Simulation summary

LAK on r2SCAN geometries run on a-InGaZnO (In:Ga:Zn = 3:2:1), In atom (neighbours O at 2.03, 2.04, 2.17, 2.22, 2.33 and 2.48 Å; nearest metal In at 3.07 Å; 4.85 Å from the defect) at an O vacancy holding one H (charge 0; as H on metal; the missing O was bonded to 2 In, 1 Ga and 1 Zn; nearest metals Zn at 1.9 Å, Ga at 2.0 Å, In at 2.5 Å, In at 3.0 Å and In at 3.6 Å) (remark: a learned potential made the glass; it may ionize in a larger cell; this form is never the stable one in HSE06) finished: l = 0 component of the spin population in the atom's PAW augmentation sphere = 0.006 electrons, p-projected spin density integrated over the atomic PAW sphere = 0.001 electrons, l = 2 spin population in the atom's PAW augmentation sphere = 0.000 electrons
B3LYP-D4/C-PCM run on solution-phase oxidation by ClO⁻ of the Ge–Si linkage in Ge(OH)₃–SiH₃ (a cluster mimicking SiGe, with water as solvent), 3 additional explicit water molecules, 1 M etchant, stepwise oxidation (remark: this method missed its lab check; only the oxidant's O transfer was searched, and its Cl transfer may be much faster; ωB97M-V's barriers for Ge and SiGe are far above those from measured etch rates) finished: Gibbs free energy increase at 25 °C between the two points that define the ωB97M-V barrier = 37.3 kJ mol⁻¹
rev-vdW-DF2 run on adsorbed atomic Cl on Ni/Si-terminated, (111)-oriented NiSi predosed with H to a coverage of 2.6 × 10¹⁴ atoms/cm², slab area 1.16 × 10⁻¹⁴ cm² per cell (remark: the layer rearranges into a higher form than its reference, and a lower one may exist) finished: shortest Cl-Si distance (adsorbate Cl, surface Si) = 2.10 Å
RPBE run on titanium substituting for scandium at the coincidence interface of Al₃Sc(111) with Si-terminated zinc-blende (3C) SiC(111), solute coverage 1 atom per 1.16 nm², 4:13 coincidence cell, 13.9° rotation, SiC strained 4.1% and 4.1% (remark: the same calculation in r2SCAN missed its lab check; an idealized interface, with no sites tried inside the SiC; the conductor would break within itself first; includes a transfer of charge that parted faces wouldn't have) finished: effect of solute on work of separation, per solute atom, Rice-Wang (positive = cohesion-enhancing, negative = embrittling), SiC-side fracture surface carrying the solute = 2.40 eV
optB86b-vdW on r2SCAN geometries run on TaN (P-62m), Rh migration by the vacancy mechanism, on Ta's site, paired with a vacancy of Ta, rich limits set by the pure elements or spontaneous vacancies, ignoring other compounds (remark: the same calculation in r2SCAN missed its lab check; may not be converged with the cell's size; diffusion in real samples may be far faster) finished: Q with thermal equilibrium vacancies (Ta-rich limit) = 6.36 eV, Q with thermal equilibrium vacancies (N-rich limit) = 3.68 eV
ωB97X-D3(BJ) run on intermediate of the gas-phase reaction Hf(CH3O)(MeCp)2(CH3) + HOSiH2OSiH2OH → Hf(OSiH2OSiH2OH)(CH3O)(MeCp)(CH3) + MeCpH, singlet, whose only reacting bonds are the old H-O and the new H-C; path: direct proton transfer from the second OH; second reactant: a molecular model of a pair of neighbouring silanols; surface modeled: silica; MeCpH: 1-methylcyclopentadiene finished: entropy relative to the separated reactants at 298 K and 1 bar = -176.9 J/(mol K), bond length d_Hf–O of the additional bond between the two reacting species = 1.98 Å, Mayer bond order (MBO) of the additional Hf–O bond linking the reactants = 0.88, q_Hirshfeld (first reactant fragment) = 0.27 e
r2SCAN meta-GGA run on amorphous In-Zn-O with In:Zn = 5:1, O atom (bonded to 4 In at 2.10 to 2.34 Å), defect-free quenched configuration #4 (remark: such values missed their lab check; a learned potential made the glass) finished: ¹⁷O quadrupolar coupling constant C_Q = 2.47 MHz, EFG asymmetry parameter η = 0.36
r2SCAN ΔSCF on r2SCAN+rVV10 geometries run on TiN(111), with a full layer of NH in the places of the next N, O atom (bonded to O, and to Ti of the surface; one of 2 alike) of intact adsorbed O3, coverage 1.08 per nm² (remark: not checked against measurements; an idealized termination; at best metastable, as a reacted form is lower; a bond of the surface opens) finished: O 1s XPS BE shift (ref. O bonded to O in O₃ gas, adsorbate-free surface WF added) = -8.07 eV, initial-state part of the O 1s XPS chemical shift relative to oxygen bonded to one neighboring oxygen in O₃ vapor (work function of the surface before adsorption added) = -4.07 eV, core-hole relaxation part of the work-function-corrected ΔEB(O 1s) w.r.t. O bound to a neighbouring O in gas-phase O₃ (adsorbate-free surface's φ added) = -4.00 eV
transition-state theory on r2SCAN+rVV10 with PBEsol's prefactor run on adsorbed Au monomer at a type-B step (triangular microfacet) on Rh(111) (remark: this method missed its lab check on barriers; the slab's magnetism may be an artefact) finished: hopping rate per path along the step edge, at its foot, at 25 °C = 960 s⁻¹, hopping rate per path along the step edge, at its foot, at 100 °C = 69000 s⁻¹, hopping rate per path along the step edge, at its foot, at 250 °C = 8.9e+06 s⁻¹, hopping rate per path along the step edge, at its foot, at 400 °C = 1.3e+08 s⁻¹
DD-PBE0 on HSE06 geometries run on Si2N2O (Cmc21), C on N's site next to P on Si's site, charge +1, spin 1/2, about C1 symmetry, nucleus: O with 2 Si at 1.61 to 1.63 Å, 2.79 Å from the atom with the most spin finished: Fermi contact hyperfine coupling a_iso of ¹⁷O = -0.81 MHz, axial component of the ¹⁷O hyperfine tensor, (A∥ − A_iso)/2 = -2.51 MHz, electric quadrupole interaction constant eQV_zz/h of O-17 = -5.25 MHz, N↑ − N↓ in the atom's Voronoi cell = 0.013 electrons
r2SCAN meta-GGA run on a-InGaZnO (In:Ga:Zn = 1:1:2), O atom (bonded to 2 Ga and 1 Zn; 3.72 Å from the defect) at interstitial H (charge +1; as a hydroxyl; nearest metals Zn at 2.4 Å, Zn at 2.6 Å, Zn at 2.8 Å, Ga at 2.9 Å and In at 3.0 Å) (remark: not checked against measurements; a learned potential made the glass; includes a lasting rearrangement of the glass; without the cell's charged background, about 0.2 eV higher per unit of positive charge; with the core hole its sign may differ) finished: O 1s binding energy shift without final-state effects, relative to the O average in the defect-free film = -0.09 eV, initial-state contribution to the O 1s binding energy shift, referenced to the same atom with no defect present = 0.00 eV
B3LYP-D4/C-PCM run on reaction intermediate for cleavage of the In–N bond in InCl₂(H₂O)-NHIn(OH)₂(H₂O) (InN cluster model) by HCl in aqueous solution, 3 further explicit waters, etchant at 1 mol/L, its parts already together, a path on which the metal first binds the new group; at this point: with the bond whole and a new group other than water on the metal finished: In–N_LG distance (LG: leaving group) = 2.226 Å
transition-state theory on RPBE with PBEsol's prefactor run on a single W adatom at a close-packed step of Ta(110) (remark: the same calculation in r2SCAN+rVV10 missed its lab check on barriers) finished: hop frequency per pathway on the terrace at 25 °C = 1.5 s⁻¹, hop frequency per pathway on the terrace at 100 °C = 400 s⁻¹, hop frequency per pathway on the terrace at 250 °C = 240000 s⁻¹, hop frequency per pathway on the terrace at 400 °C = 8.4e+06 s⁻¹
GGA-PBEsol run on a single Ag adatom on hydroxylated α-Al2O3(0001), with 15.3 bridging OH per nm² (remark: the same calculation in r2SCAN+rVV10 missed its lab check on barriers) finished: hopping barrier along the easiest diffusion direction = 0.203 eV, second-lowest directional hopping barrier for surface diffusion = 0.327 eV
ωB97M-V/C-PCM//B3LYP-D4 run on Si-N cleavage reaction in the SiN_x wet etch by aqueous HF (model cluster Si(OH)₃-NHSiH₃), associative pathway, 6 additional explicit waters, etchant concentration 1 mol/L (remark: this method missed its lab check) finished: free energy of the pre-reaction complex with respect to the isolated reactants at 25 °C = 22.6 kJ mol⁻¹, first transition-state free energy referenced to the reactants at infinite separation (silicon–fluorine bond formation, 25 °C) = 51.2 kJ mol⁻¹, ΔG(INT) vs. separated reactants (adduct, 25 °C) = -9.3 kJ mol⁻¹, Gibbs energy at 25 °C of the second transition state, where the silicon–nitrogen bond breaks, referenced to infinitely separated reactants = -8.8 kJ mol⁻¹, G(product complex) − G(separated reactants) at 25 °C = -30.1 kJ mol⁻¹
rev-vdW-DF2 run on bond scission of adsorbed CH₃C(CH₃)NCCH₃ that gives CH₃C(CH₃)N* and CH₃C* on the Al-terminated (10-11) surface of Ni₂Al₃ finished: C-N bond length in the transition state (breaking bond) = 1.91 Å, transition-state imaginary-mode wavenumber with immobile slab atoms, sign dropped = 408 1/cm, Bader charge on the adsorbate in the transition state (net) = -2.35 e, change in forward activation energy on including zero-point energy = -0.11 eV